At the PBEsol level, Si: the Si(001) surface with 1 B, 2 P and 2 H added, and 2 Si removed, structure 82359b shows a relative energy (starting structure = 0) of -2.07 eV.

According to PBEsol, Ru: the Ru(0001) surface with 4 N added, structure 0a7d54 has a relative energy (starting structure = 0) of -0.76 eV.

At the PBEsol level, HfO2: the (−111) surface of monoclinic HfO2 with 1 O and 4 H added, structure 195c1b shows a relative energy (starting structure = 0) of -1.31 eV.